Calculated properties

We ran r2SCAN+rVV10 on the reaction GeCl2(g) + H* → GeHCl2* (insertion in a surface bond) at a surface Ge atom on H-covered Ge(001)-2×1 (2.56 nm² cell) and found that its ΔZPE‡ (transition state minus adsorbed state) is -0.02 eV, its ΔZPE of the transition state relative to the separated reactants is -0.01 eV, its zero-point correction to E_ads before reaction is 0.01 eV and its ZPE correction to the reaction energy, separated reactants → product is 0.05 eV.
When the etch step (*O)3Si(OH) + H2O(g) + H2O(g) → (*O)2Si(OH)2 + *OH + H2O(g) (H2O breaking the Si-O back bond, with a second H2O as the proton's relay) on amorphous SiO2 with 1.4 free OH per nm² (at the Si that starts bonded to O at 1.62, O at 1.63, O at 1.65 and O at 1.66 Å, whose 1.66 Å bond breaks, 1.45 nm² cell) is calculated with r2SCAN+rVV10 (remark: one patch of a glass that a learned potential made; one site of one small amorphous model; the surface is metastable, as it has a lower form), the ΔZPE‡ (relative to the adsorbed state) is -0.04 eV, the ZPE(TS) − ZPE(separated reactants) is 0.20 eV, the E_coads(with ZPE) − E_coads(without ZPE) for both molecules before reaction is 0.24 eV and the ΔE_ZPE (separated reactants → separated products) is 0.13 eV.
We ran r2SCAN+rVV10 on the reaction O-H* + O-Zr(NEtMe)3* → (O)2Zr(NEtMe)2* + HNEtMe (later ligand exchange; following O-H* + Zr(NEtMe)4 → O-Zr(NEtMe)3* + HNEtMe; the grafted Zr is bonded to one O and two OH of the surface) on hydroxylated α-Al2O3(0001), with 15.3 bridging OH per nm² (1.37 nm² cell) and found that its ZPE correction to the activation barrier is -0.09 eV and its zero-point contribution to the reaction energy, products at infinite separation is 0.03 eV.